compound	space group	system	theory	remark	result
diamond-cubic Ge	Fd-3m	Al on Ge's site next to In on Ge's site, net spin 1 μB at charge -1 and 0 μB at charge -2	DD-r²SCAN	the pair isn't bound at some charges; such values missed their lab check	reorganisation energy λ for q = -1, starting at the q = -2 equilibrium geometry 0.11 eV; Huang-Rhys parameter for charge state -1, from the relaxed geometry of charge state -2 7.9; ħω_eff, charge state q = -1, along the -1/-2 configuration coordinate 14 meV; reorganisation energy λ for q = -2, starting at the q = -1 equilibrium geometry 0.15 eV; Huang-Rhys parameter for charge state -2, from the relaxed geometry of charge state -1 8.9; ħω_eff, charge state q = -2, along the -1/-2 configuration coordinate 17 meV
oxygen vacancy (V_O) close to the interface between amorphous Al2O3 and amorphous SiO2	-	within a-Al2O3, 3.2 Å beyond interface 2, first shell of 3 Al	HISS	one site in one model; a metastable level in HSE06; not converged with the cell's size; an unsure charge correction; a lower structure may be missing; the same calculation in HSE06 missed its lab check	(+2/+1) charge transition level above the VBM of amorphous Al2O3 4.92 eV
ordered Hf0.5Zr0.5O2	Pc	Si on the Hf site, net magnetization 0 μB (q = 0), 1 μB (q = -1), metastable geometry for q = 0	HSE	the host also self-traps holes; such values missed their lab check	emission FWHM at 0 K for hole capture in charge state -1 0.47 eV
reaction Ti(CH3)2Cp2* + H* → Ti(CH3)Cp2* + CH4* on N/Ti-terminated TiN(100)	-	-	RPBE//rev-vdW-DF2	-	energy barrier measured from the isolated adsorbed reactants 0.91 eV
amorphous InGaZnO_x (In/Ga/Zn molar ratio 3/2/1)	-	O atom (bonded to 1 In and 2 Ga; 2.99 Å from the defect) at an O vacancy with two H 2.1 and 4.1 Å away (charge +2; as one H on metal and a hydroxyl; the missing O was bonded to 1 In and 2 Ga; the metals nearest to the vacant site are Ga at 2.4 Å, In at 2.5 Å, Ga at 2.6 Å, In at 3.2 Å and In at 3.3 Å)	r²SCAN	not checked against measurements; a learned potential made the glass; without the cell's charged background, about 0.2 eV higher per unit of positive charge; with the core hole its sign may differ	initial-state ΔBE(O 1s) vs. the O mean in the defect-free film 0.15 eV; change in the atom's initial-state O 1s binding energy on introducing the defect 0.17 eV
a-In-Ga-O (cation ratio In:Ga = 1:2)	-	O atom (bonded to 3 Ga; 2.71 Å from the defect) at an O vacancy holding one H (charge +1; as H on metal; the missing O was bonded to 2 In and 2 Ga; nearest metals Ga at 1.9 Å, In at 2.1 Å, In at 2.3 Å, Ga at 2.5 Å and Ga at 3.7 Å)	HSE06 on r²SCAN geometries	such values missed their lab check; a learned potential made the glass; the structure isn't a minimum in HSE06	¹⁷O QCC (C_Q) 5.15 MHz
m-zirconium oxide	-	Nb on the Zr site, charge -1, spin 1, about C1 symmetry, nucleus: Zr with 7 O at 2.07 to 2.26 Å, 3.43 Å from the atom with the most spin	HSE	hardly checked against measurements for such a metal; the isotropic part is numerically unsure by about 3 MHz; the isotropic part lacks core polarization	⁹¹Zr Fermi contact term A_iso -3.53 MHz
wurtzite aluminium nitride	P63mc	Zn on the Al site, charge +1, spin 1, about Cs symmetry, nucleus: N with 4 Al at 1.88 to 1.91 Å, 2.98 Å from the atom with the most spin, mean of 3 alike	r²SCAN on HSE06 geometries	-	CQ(¹⁴N) 0.35 MHz; net spin within the atom's Voronoi cell 0.051 electrons
Si(110) covered with hydrogen except at the reacting site	-	band of the symmetric Ga-C stretch of CH3 bonded to Ga (one mode per cell) at the reacting site after the step Ga(CH3)3(g) → Ga(CH3)2* + CH3* (at two bonded surface atoms (bare Si and bare Si)), supercell cross-section 1.3 nm²	r²SCAN+rVV10	not checked against measurements; the product may have lower forms	IR intensity per cell with the field normal to the surface 13 km/mol
the aqueous cleavage of the Si-O bond of Si(OH)F2-OSi(OH)3 (a cluster model of SiO2) by two HF	-	3 further explicit waters, etchant at 1 mol/L, its parts already together, associative path	PBE0-D3(BJ)/SMD//B3LYP-D4	this method missed its lab check	Gibbs free energy barrier at 25 °C (largest rise from the reactants or any preceding minimum) 35.0 kJ mol⁻¹; log10(k_Eyring/s⁻¹) per bond at 25 °C with 1 mol/L pre-associated etchant 6.7
amorphous Co50W50	-	melt-quenched, begun with parallel moments	LDA on PBEsol geometries	a learned potential made the glass	density of states at the Fermi energy N(EF) 1.1 states/(eV atom)
MgZn7Se8	F-43m	Ni on Zn's site, an ordered alloy, on the 24g site with 4 Se neighbours at a mean 2.46 Å, with the pure elements as reservoirs	rev-vdW-DF2 with HSE06 band edges	not checked against measurements	formation energy (EF = Eg/2) 1.85 eV; stable charge state q at midgap EF 0.00 e
Y substituting for Hf at the (011) twin boundary in monoclinic HfO2	-	charge state -1, one solute atom per 1.13 nm²	GGA-PBEsol	not checked against measurements; no finite-size charge correction; the two grains differ in potential	impurity segregation energy at the most favourable site with respect to a substitutional lattice site in bulk HfO2 (negative = exothermic) -0.90 eV
organosilicate glass (SiCOH) with CH3/Si = 1 (Si22C22O33H66 model)	-	one Kr atom, lowest-energy site in one cell, centered 2.64 Å from the nearest atom of the pristine glass, shortest contact Kr–H 2.80 Å	PBE0-D3(BJ) on r²SCAN+rVV10 geometries	not checked against measurements; the glass is a bond-switching model	binding energy of the dissolved species in the host (free gas as zero, negative if bound) -0.19 eV
reaction Co(EtCp)2* → Co(cyclo[C(CHCH3)CHCHCHCH])(EtCp)* + H* on Si-terminated CoSi2(111) precovered with 2.0 (EtCp) per nm²	-	cell cross-section 1.49 nm^2	RPBE//rev-vdW-DF2	the layer rearranges into a higher form than its reference, and a lower one may exist; the search may have missed a lower arrangement of the layer	Ea,app (from the gas-phase reactant) 2.88 eV; ΔETS relative to the clean surface (gas-phase reference for both) 1.85 eV
HfSi2	Cmcm	free-standing 0.47 nm diameter [100] nanowire, 4 atoms per repeat, as HfSi3, 300 K, current along the wire	RPBE on rescaled r²SCAN geometries	not checked against measurements	ballistic quantum conductance at ΔEF = -0.2 eV 3.94 G₀; ballistic quantum conductance at ΔEF = -0.1 eV 2.60 G₀; ballistic quantum conductance at ΔEF = +0.1 eV 1.92 G₀; ballistic quantum conductance at ΔEF = +0.2 eV 1.54 G₀
intermediate of the gas-phase oxygen transfer Ru(CO)3 + N2O → RuO(CO)3 + N2	-	singlet, in which the incoming O or N is bound to a CO's carbon, off the path	ωB97X-D3(BJ)	-	nitrogen–oxygen distance for the bond that the reaction cleaves 3.75 Å; Mayer bond order for the nitrogen–oxygen bond that undergoes cleavage in the reaction 0.00; d(Ru–O) for the bond formed by the reaction 3.04 Å; Mayer bond order for the ruthenium–oxygen bond established in the course of the reaction 0.10
COH(ads) → CO(ads) + H(ads) on Al-terminated Ni2Al3(10-11)	-	-	RPBE//rev-vdW-DF2	not checked against measurements	ΔE_rxn (species adsorbed separately) -0.43 eV
gaseous TiCl2(NMe2)2	-	name: dichlorobis(dimethylamido)titanium	binary-encounter-Bethe (BEB) theory on G0W0 levels//ωB97X-D3(BJ)	not checked against measurements	k_ion (Maxwellian electrons, kBT = 2 eV) 7.2e-16 m³/s; k_ion (Maxwellian electrons, kBT = 3 eV) 5.8e-15 m³/s; k_ion (Maxwellian electrons, kBT = 5 eV) 3.8e-14 m³/s; k_ion (Maxwellian electrons, kBT = 10 eV) 1.9e-13 m³/s
a-In-Ga-O (cation ratio In:Ga = 1:5)	-	Ga atom (neighbours O at 1.84, 1.85, 1.86 and 1.88 Å; nearest metal Ga at 3.16 Å; 2.27 Å from the defect) at an O vacancy (charge +2; the missing O was bonded to 1 In and 2 Ga; nearest metals Ga at 1.9 Å, In at 2.2 Å, Ga at 2.3 Å, Ga at 3.2 Å and Ga at 3.3 Å)	HSE06 on r²SCAN geometries	such values missed their lab check; a learned potential made the glass	C_Q (e²qQ/h) of ⁷¹Ga 20.9 MHz; asymmetry ηQ of the quadrupole coupling tensor 0.47
α-gallium mononitride	-	pair made of the F interstitial and the H interstitial, total magnetization (μB): 0 for q = +2, 1 for q = +1	DD-r²SCAN	the same atoms are lower as another defect; it has rearranged away from the named sites; one vibration describes it poorly; such barriers missed their lab check, and real ones can be far lower	height of the crossing point above the initial-state minimum in the configuration coordinate diagram, hole capture at q = +1 0.62 eV
cyclo[C(CO)CHCHCHCH]* on Ir(100)	-	-	detailed balance with unit sticking on RPBE//rev-vdW-DF2	the same calculation in rev-vdW-DF2 missed its lab check on binding energies	desorption rate constant at 200 °C, log10(k/s⁻¹) -6.4; desorption rate constant at 300 °C, log10(k/s⁻¹) -2.0; desorption rate constant at 400 °C, log10(k/s⁻¹) 1.0
gaseous GeCl2(OH2)	-	name: aquadichlorogermanium	binary-encounter-Bethe (BEB) theory on Hartree-Fock orbitals with an ωB97M-V threshold	this method missed its lab check	maximum total EI cross section 11.8 Å²
a-In-Zn-O (cation ratio In:Zn = 2:1)	-	O atom (bonded to 3 In and 1 Zn; 3.51 Å from the defect) (the lower in shift of 2 such) at an O vacancy holding one H (charge -1; as H on metal; the missing O was bonded to 3 In; nearest metals In at 1.8 Å, In at 2.1 Å, In at 2.7 Å, In at 3.5 Å and In at 3.6 Å)	r²SCAN	not checked against measurements; a learned potential made the glass; it may ionize in a larger cell; metals trap two of the electrons, and in HSE06 such forms are almost never as stable as charge +1; without the cell's charged background, about 0.2 eV higher per unit of positive charge; with the core hole its sign may differ	initial-state ΔBE(O 1s) vs. the O mean in the defect-free film -0.31 eV; change in the atom's initial-state O 1s binding energy on introducing the defect -0.05 eV